Simulation summary

WVC2 in Pmm2, no. 25 (-1.5% equibiaxial strain in (100)) was studied in revPBE, where its near-Fermi-level density of states (DOS, window half-width ≈ 0.2 eV) equals 0.736 states/eV per atom, its ⟨vF⟩ equals 3.006 10⁵ m/s, its strain energy per atom equals 9.533 meV/atom and its mean in-plane stress (negative in compression) equals -10.51 GPa. Within DFT-PBEsol, ErCoCuB2 in I-4m2, no. 119 is found to have a near-Fermi-level density of states (DOS, window half-width ≈ 0.2 eV) of 2.164 states/eV per atom, a spin polarization around the Fermi energy of -64.13 % and a largest local magnetic moment (spin contribution) of 2.628 μ_B. Within DFT-PBE, WN in Fm-3m, no. 225 is found to have a near-Fermi-level density of states (DOS, window half-width ≈ 0.2 eV) of 0.651 states/eV per atom, a ⟨vF⟩ of 8.302 10⁵ m/s and an E − EWZ of 399.2 meV/atom. Within PBE+D3(BJ), TiPtS4 in P-3m1, no. 164 is found to have a near-Fermi-level density of states (DOS, window half-width ≈ 0.2 eV) of 0.201 states/eV per atom, an isotropic shear modulus μ (Hill approximation) of 35.96 GPa, a Young's modulus (Voigt–Reuss–Hill average) of 86.61 GPa, a C11 of 164.1 GPa, a C12 of 44.54 GPa and a C13 of 19.43 GPa. MgGeSi2N4 in I-4, no. 82 was studied in DFT-PBE (remark: doubtful), where its near-Fermi-level density of states (DOS, window half-width ≈ 0.2 eV) equals 0.032 states/eV per atom. Na in Im-3m, no. 229 was studied in DFT-r2SCAN, where its near-Fermi-level density of states (DOS, window half-width ≈ 0.2 eV) equals 0.446 states/eV per atom and its ⟨vF⟩ equals 11.26 10⁵ m/s. Hf3S3Te2Se in P31m, no. 157 (+2% strain along [11-20], no Poisson relaxation) was studied in rev-vdW-DF2 (remark: doubtful), where its near-Fermi-level density of states (DOS, window half-width ≈ 0.2 eV) equals 0.059 states/eV per atom. Ag3In3PbSb in Pm, no. 6 was studied in DFT-r2SCAN, where its near-Fermi-level density of states (DOS, window half-width ≈ 0.2 eV) equals 0.379 states/eV per atom. Within rSCAN, a 2D slab of Nb3Se4 is found to have a near-Fermi-level density of states (DOS, window half-width ≈ 0.2 eV) of 0.603 states/eV per atom. Within DFT-PBEsol, SnZrReSe6 in P3m1, no. 156 is found to have a near-Fermi-level density of states (DOS, window half-width ≈ 0.2 eV) of 0.361 states/eV per atom, a spin polarization around the Fermi energy of 45.02 % and a largest local magnetic moment (spin contribution) of 0.781 μ_B. Within DFT (LDA), WMoN2 in Pmma (+3% uniaxial strain along [010]) is found to have a near-Fermi-level density of states (DOS, window half-width ≈ 0.2 eV) of 0.421 states/eV per atom. Within DFT-PBE, hexagonal BaVSe3 (+3% equibiaxial strain in (0001)) is found to have a near-Fermi-level density of states (DOS, window half-width ≈ 0.2 eV) of 0.843 states/eV per atom, a spin polarization around the Fermi energy of 77.78 %, a largest local magnetic moment (spin contribution) of 1.046 μ_B, a strain energy per atom of 10.54 meV/atom and a mean in-plane stress (negative in compression) of 2.141 GPa. Within DFT-PBEsol, L12 LaPb3 in Pm-3m (remark: doubtful: the k-mesh, or the interpolation on it, may be too coarse) is found to have a near-Fermi-level density of states (DOS, window half-width ≈ 0.2 eV) of 0.699 states/eV per atom and a ⟨vF⟩ of 4.961 10⁵ m/s. Within RPBE, TaSi2CGe2 in P3m1 (on the lattice of PbSi2CGe2) is found to have a near-Fermi-level density of states (DOS, window half-width ≈ 0.2 eV) of 0.451 states/eV per atom. TiMo in Cmmm, no. 65 (shear strain of +1.2% between the [100] and [010] directions) was studied in DFT-PBE, where its near-Fermi-level density of states (DOS, window half-width ≈ 0.2 eV) equals 1.225 states/eV per atom, its ⟨vF⟩ equals 4.350 10⁵ m/s, its strain energy per atom equals 0.328 meV/atom and its shear stress component equals 0.585 GPa. Within DFT-PBE, Co3PdSi4 in R3, no. 146 (ε_[0001] = +0.5%, uniaxial) is found to have a near-Fermi-level density of states (DOS, window half-width ≈ 0.2 eV) of 0.437 states/eV per atom, a strain energy per atom of 0.218 meV/atom and an axial stress under uniaxial loading (tensile positive) of 1.174 GPa. A 2D slab of MoReS2Se2 was studied in PBE+SOC, where its near-Fermi-level density of states (DOS, window half-width ≈ 0.2 eV) equals 0.474 states/eV per atom. Within DFT-PBE, Pt2Ru3 in I4/mmm, no. 139 (under biaxial strain of +1.6% in the (001) plane, other dimensions fixed) is found to have a near-Fermi-level density of states (DOS, window half-width ≈ 0.2 eV) of 1.221 states/eV per atom, a strain energy per atom of 14.15 meV/atom and a mean in-plane stress (negative in compression) of 9.499 GPa. HfZrW4 in F-43m, no. 216 was studied in DFT-PBEsol, where its near-Fermi-level density of states (DOS, window half-width ≈ 0.2 eV) equals 0.430 states/eV per atom. Within rVV10, L12 NbRu3 in Pm-3m is found to have a near-Fermi-level density of states (DOS, window half-width ≈ 0.2 eV) of 1.194 states/eV per atom and a ⟨vF⟩ of 4.609 10⁵ m/s. Li4AgCuBi2 in R3m, no. 160 was studied in r2SCAN+SOC, where its near-Fermi-level density of states (DOS, window half-width ≈ 0.2 eV) equals 0.040 states/eV per atom. Within DFT-PBE, Li3Pd in I4/mmm, no. 139 is found to have a near-Fermi-level density of states (DOS, window half-width ≈ 0.2 eV) of 0.289 states/eV per atom. rhombohedral Ni3Se2 (under biaxial strain of -1.5% in the (0001) plane, other dimensions fixed) was studied in revPBE, where its near-Fermi-level density of states (DOS, window half-width ≈ 0.2 eV) equals 0.392 states/eV per atom. Pd2InBi in Pmn21, no. 31 was studied in DFT (LDA), where its near-Fermi-level density of states (DOS, window half-width ≈ 0.2 eV) equals 0.439 states/eV per atom. Within DFT-PBE, ZnIn2PbO6 in P-6m2, no. 187 is found to have a near-Fermi-level density of states (DOS, window half-width ≈ 0.2 eV) of 0.230 states/eV per atom. TiTaGe2Si2 in F222, no. 22 (-2.25% strain along [100], no Poisson relaxation) was studied in r2SCAN+rVV10, where its near-Fermi-level density of states (DOS, window half-width ≈ 0.2 eV) equals 0.256 states/eV per atom. Within DFT-PBEsol, FeMnB in Ima2, no. 46 is found to have a near-Fermi-level density of states (DOS, window half-width ≈ 0.2 eV) of 1.110 states/eV per atom, a spin polarization around the Fermi energy of 34.56 % and a largest local magnetic moment (spin contribution) of 0.786 μ_B. Within DFT (LDA), MnCoFe2 in C2/m, no. 12 (shear strain of +1.12% between the [100] and [010] directions) is found to have a near-Fermi-level density of states (DOS, window half-width ≈ 0.2 eV) of 1.685 states/eV per atom, a ⟨vF⟩ of 2.746 10⁵ m/s and a largest local magnetic moment (spin contribution) of 0.000 μ_B. Ag3Zn3SnGe in Pm, no. 6 was studied in DFT-PBE, where its near-Fermi-level density of states (DOS, window half-width ≈ 0.2 eV) equals 0.283 states/eV per atom. Within DFT (LDA), CoVO4 in Cmmm, no. 65 is found to have a near-Fermi-level density of states (DOS, window half-width ≈ 0.2 eV) of 0.514 states/eV per atom. Mo3C in Cmcm, no. 63 (under 6 GPa pressure) was studied in DFT-PBEsol, where its near-Fermi-level density of states (DOS, window half-width ≈ 0.2 eV) equals 0.644 states/eV per atom. Pb2Si3C3Sn2 in R3m, no. 160 was studied in r2SCAN+rVV10, where its near-Fermi-level density of states (DOS, window half-width ≈ 0.2 eV) equals 0.289 states/eV per atom.